Simulation summary

## β-oxygen [#166]
PBEsol+D3 results
average volume per atom: 20 Å³/atom

## titanium telluride Ti₃Te₄ [#148], +1% biaxial strain in the (0001) plane
r2SCAN meta-GGA results
E_strain: 0.697 meV/atom
mean biaxial stress (tension positive): 0.387 GPa

## Sr₂CdSeO₆ [#225], on the lattice of Ba2CdSeO6
DFT (PBEsol) results
bulk modulus K: 97 GPa

## high quartz (silicon dioxide), +1.6% uniaxial strain along [0001], other dimensions held
PET-OMat-S+D3(BJ) (machine-learned potential) results
E_strain: 2.232 meV/atom
uniaxial stress σ (positive in tension): 3.180 GPa

## Y₂WMoSi₂C [#8], -2% uniaxial strain along [001]
r2SCAN meta-GGA results
computed E_gap: 0.0 eV

## Sr4CdS5 [I4/mmm]
DD-PBE0 results
computed E_gap: 2.6 eV

## Ti2Co3Ni2Al3 [P4mm]
r2SCAN meta-GGA results
magnetic moment per atom: 0.3 μB/atom

## lithium strontium copper oxide LiSr₂CuO₄ [#123]
evGW@r2SCAN results
computed smallest direct gap: 3.293 eV